Simulation summary

hexagonal CrTaZrC (#187); r²SCAN; volume 14.9 Å³ per atom
Bi5CN4 (I4/m); GGA-PBEsol; calculated band gap 0.00 eV
orthorhombic Ni$_3$Mn$_3$Li$_5$Mg (#44); GGA-PBEsol; net magnetic moment 1.04 μB per atom
orthorhombic Ni$_2$Pt$_2$CoRu$_3$ (#47); GGA-PBEsol; net magnetic moment 0.31 μB per atom
triclinic RbIBr$_6$ (#2); WC; calculated smallest direct gap 1.817 eV
monoclinic PtCo$_2$Ti$_3$Si$_3$ (#8); PET-OMat-S (machine-learned potential) (remark: without LO-TO splitting); highest zone-center phonon frequency 424 cm⁻¹
orthorhombic trizinc dinitride (#69), ε_[001] = -2.4%, uniaxial; GGA-PBEsol (remark: doubtful: it relaxed to a cell whose proportions differ from the given one's by over 8%); volume 11.4 Å³ per atom
Zr4S5Se2Te (P3m1), at 6 GPa; rMGGAC; calculated band gap 0.00 eV
tetragonal niobium(IV) fluoride (#139), +3% (001) biaxial strain; HISS; calculated band gap 0.00 eV
Ta3Ni (Pm-3n), on the lattice of Ta3Pd; r2SCAN+rVV10; net magnetic moment 0.00 μB per atom
rhombohedral GaScY$_2$O$_6$ (#148); SevenNet-l3i5+D3(BJ) (machine-learned potential); volume 12.0 Å³ per atom
cubic AlMnNb$_6$ (#200); r²SCAN; bulk modulus 186 GPa
Cr2BiTe6 (P-31m); SCAN+rVV10; net magnetic moment 0.53 μB per atom
rhombohedral GaCu$_2$AuSc$_4$ (#166); GGA-PBEsol; lowest optical phonon at the zone centre (negative if imaginary) 57.79 cm⁻¹
MnTiVTe4 (Cm); GGA-PBEsol (remark: not the ground state); net magnetic moment 0.64 μB per atom
triclinic CaAsP$_2$ (#2); GGA-PBEsol (remark: doubtful: it relaxed to a cell whose proportions differ from the given one's by over 8%); bulk modulus 55 GPa